DFT results

Formula & Symmetry & System & Theory & Remark & Result \\
\hline
ZB gallium arsenide & - & Os substitutional on Ga, spin magnetic moments of 0 and 1 μB in charge states +1 and 0, respectively & r2SCAN + one-dimensional multiphonon theory with HSE06 coupling & from an extrapolated curve; other routes probably dominate; such values missed their lab check badly, and real capture can be far faster & direct nonradiative multiphonon electron capture cross section at room temperature, initial charge state +1 2e-16 cm² \\
zinc blende gallium phosphide & - & Hf substitutional on Ga, spin magnetic moments of 0 and 1 μB in charge states +1 and 0, respectively & r2SCAN + one-dimensional multiphonon theory with HSE06 coupling & from an extrapolated curve; other routes probably dominate; such values missed their lab check badly, and real capture can be far faster & direct nonradiative multiphonon electron capture cross section at room temperature, initial charge state +1 1.5e-20 cm² \\
alpha-quartz silica & P3₂21 & Ge substitutional on Si adjacent to a C substitutional on Si, spin magnetic moments of 0 and 1 μB in charge states 0 and -1, respectively & HISS + one-dimensional multiphonon theory with HSE06 coupling & one charge is never the lowest (negative U); one vibration describes it poorly; from an extrapolated curve; such values missed their lab check badly, and real capture can be far faster & direct nonradiative multiphonon electron capture cross section at room temperature, initial charge state 0 1e-17 cm² \\
ordered Hf₀.₅Zr₀.₅O₂ & Pc & O vacancy adjacent to a Ga substitutional on Hf, O site, CN = 2 Hf + 1 Zr, ⟨d⟩ = 2.11 Å, M = 1 μB (q = +2) and 0 μB (q = +1) & HISS + one-dimensional multiphonon theory with HSE06 coupling & the host also self-traps holes; such values missed their lab check badly, and real capture can be far faster & direct NMP hole capture cross section, 300 K, charge state +1 8.3e-17 cm² \\
diamond cubic silicon & Fd3̄m & substitutional Cd dopant, spin magnetic moments of 1 and 0 μB in charge states -1 and -2, respectively & HSE06 + one-dimensional multiphonon theory & the carrier changes its orbital on the way; such values missed their lab check badly, and real capture can be far faster & direct nonradiative multiphonon electron capture cross section at room temperature, initial charge state -1 2.2e-18 cm²; direct nonradiative multiphonon electron capture cross section at T = 150 K, initial charge state -1 3.3e-19 cm²; direct nonradiative multiphonon electron capture cross section at T = 450 K, initial charge state -1 5e-18 cm²; direct multiphonon rate coefficient for electron capture at room temperature into the defect with initial charge q = -1 4.6e-11 cm³/s; activation energy of the electron capture cross-section near 300 K, charge state -1 0.06 eV \\
monoclinic HfO2 & P21/c & N on O's site next to a vacancy of O, on the O site with 4 Hf neighbours at a mean 2.20 Å and the O site with 4 Hf neighbours at a mean 2.20 Å, net spin 0 μB at charge -1 and 1 μB at charge -2, in a metastable form at charge -2 & HSE06 + one-dimensional multiphonon theory & the pair isn't bound at some charges; such values missed their lab check badly, and real capture can be far faster & direct nonradiative multiphonon electron capture cross section at room temperature, initial charge state -1 1.1e-18 cm²; direct nonradiative multiphonon electron capture cross section at T = 150 K, initial charge state -1 1.9e-20 cm²; direct nonradiative multiphonon electron capture cross section at T = 450 K, initial charge state -1 6.9e-18 cm²; direct multiphonon rate coefficient for electron capture at room temperature into the defect with initial charge q = -1 9.9e-12 cm³/s; activation energy of the electron capture cross-section near 300 K, charge state -1 0.13 eV \\
wurtzite GaN & P63mc & Ca on Ga's site next to a vacancy of Ga, net spin 1 μB at charge -1 and 2 μB at charge -2, in a metastable form at charge -2 & r2SCAN + one-dimensional multiphonon theory with HSE06 coupling & one charge is never the lowest (negative U); the pair isn't bound at some charges; one charge would lose its carrier to a band; such values missed their lab check badly, and real capture can be far faster & direct nonradiative multiphonon electron capture cross section at room temperature, initial charge state -1 2.8e-20 cm² \\
4H-silicon carbide & - & C vacancy adjacent to a P substitutional on Si, hk configuration, Si(h) and C(k) sites, total magnetic moment 1 μ_B for q = 0 and 0 μ_B for q = -1 & HISS + one-dimensional multiphonon theory with HSE06 coupling & such values missed their lab check badly, and real capture can be far faster & direct nonradiative multiphonon electron capture cross section at room temperature, initial charge state 0 2.6e-15 cm² \\
anatase (titanium dioxide) & - & Sn substitutional on Ti, spin magnetic moments of 1 and 0 μB in charge states +1 and 0, respectively & HSE06 + one-dimensional multiphonon theory & the host also self-traps holes; from an extrapolated curve; such values missed their lab check badly, and real capture can be far faster & direct NMP hole capture cross section, 300 K, charge state 0 2.3e-15 cm²; direct NMP hole capture cross section, 150 K, charge state 0 2.4e-15 cm²; direct NMP hole capture cross section, 450 K, charge state 0 2.4e-15 cm²; C_p (300 K, direct multiphonon capture, defect charge q = 0 before capture) 2.2e-08 cm³/s; apparent activation energy E_σ for hole capture at charge 0, from the cross-section near 300 K 0.00 eV \\
IGZO & P2/m & F in an interstitial position adjacent to a Mg substitutional on Zn, cation-ordered structure, total magnetic moment 2 μB for q = +1 and 1 μB for q = 0, metastable configuration at q = 0 & HISS + one-dimensional multiphonon theory with HSE06 coupling & the same atoms are lower as another defect; the spin is unsure; from an extrapolated curve; other routes probably dominate; such values missed their lab check badly, and real capture can be far faster & direct nonradiative multiphonon electron capture cross section at room temperature, initial charge state +1 4.7e-22 cm²; direct NMP hole capture cross section, 300 K, charge state 0 9.9e-17 cm² \\
beta-silicon nitride & P6₃/m & H in an interstitial position adjacent to an O substitutional on N, N site with Si coordination number 3 and average bond distance 1.74 Å, supercell moment 1 μB for charge -1, 0 μB for charge -2, metastable atomic arrangement for charge -1 & r2SCAN + one-dimensional multiphonon theory with HSE06 coupling & one charge is never the lowest (negative U); it has rearranged away from the named sites; the pair isn't bound at some charges; one vibration describes it poorly; such values missed their lab check badly, and real capture can be far faster & direct nonradiative multiphonon electron capture cross section at room temperature, initial charge state -1 1.7e-17 cm² \\
cubic scandia & - & F substitutional on O, spin magnetic moments of 0 and 1 μB in charge states +1 and 0, respectively & HISS + one-dimensional multiphonon theory with HSE06 coupling & from an extrapolated curve; other routes probably dominate; such values missed their lab check badly, and real capture can be far faster & direct nonradiative multiphonon electron capture cross section at room temperature, initial charge state +1 1.3e-15 cm² \\
cubic yttria & - & Fe substitutional on Y, Y site type: 6 × O at mean 2.28 Å, spin polarization 3 μB at q = +2 and 4 μB at q = +1 & DD-r2SCAN + one-dimensional multiphonon theory with HSE06 coupling & the host also self-traps holes; such values missed their lab check badly, and real capture can be far faster & direct NMP hole capture cross section, 300 K, charge state +1 4e-19 cm² \\
rhombohedral LAO & R3̄c & N substitutional on O, net magnetization 1 μB (q = +2), 2 μB (q = +1), metastable geometry for q = +1 & HISS + one-dimensional multiphonon theory with HSE06 coupling & one charge is never the lowest (negative U); from an extrapolated curve; near or past the s-wave limit, so it only shows fast capture; such values missed their lab check badly, and real capture can be far faster & direct nonradiative multiphonon electron capture cross section at room temperature, initial charge state +2 3.3e-14 cm² \\
beta-gallium(III) oxide & C2/m & O vacancy adjacent to an Al substitutional on Ga, 3 Ga around the O site (mean 1.91 Å) and 6 O around the Ga site (mean 2.00 Å), M = 0 μ_B for charge +2, 1 μ_B for charge +1, charge +2 in its metastable form & r2SCAN + one-dimensional multiphonon theory with HSE06 coupling & one charge is never the lowest (negative U); the pair isn't bound at some charges; one vibration describes it poorly; the host also self-traps holes; the repulsion is overstated; such values missed their lab check badly, and real capture can be far faster & direct NMP hole capture cross section, 300 K, charge state +1 1.5e-22 cm² \\
zinc blende indium phosphide & - & P antisite on the In site, spin magnetic moments of 0 and 1 μB in charge states +2 and +1, respectively & DD-r2SCAN + one-dimensional multiphonon theory with HSE06 coupling & such values missed their lab check badly, and real capture can be far faster & direct NMP hole capture cross section, 300 K, charge state +1 3.5e-17 cm² \\